Computed values

Ti3Cu (Pm-3n, no. 223), neutral B in an interstitial position (B_i), Ti-rich environment, 32 atoms per supercell
functional: r2SCAN+D3(BJ)
formation energy: 0.75 eV

TiTa5W6 (Immm)
functional: vdW-DF3-opt2
density of states within about 0.4 eV of the Fermi level: 0.897 states/eV per atom

TaNb4VN6 (R3, no. 146), Ti replacing vanadium (Ti_V), 1 out of 4
functional: r2SCAN+rVV10
substitution energy: -1.36 eV

Ga3Al4P3Sb4 (Cm), neutral Sb vacancy (site 1 of 4), 42-atom cell, from the pure elements
functional: PET-MAD-S 1.6 (machine-learned potential)
formation energy: 3.14 eV

Zr2TaGe2 (P4/mbm, no. 127), (100) facet, 6.9-Å-thick slab
functional: HSE06
work function: 3.78 eV

TiRh3 (P6_3/mmc, no. 194), (10-10) facet, 9.4-Å-thick slab
functional: PBEsol
surface energy: 2.61 J/m²

Mg2BiVO6 (Cmcm, no. 63), Se replacing O (Se_O) (4-fold site), 1 out of 24
functional: PBEsol
calculated widest gap near the Fermi level: 2.545 eV
calculated gap between filled and empty levels: 2.545 eV

Mg3HfTi2N6 (C2/m)
functional: SevenNet-l3i5 (machine-learned potential)
formation energy: -1.40 eV per atom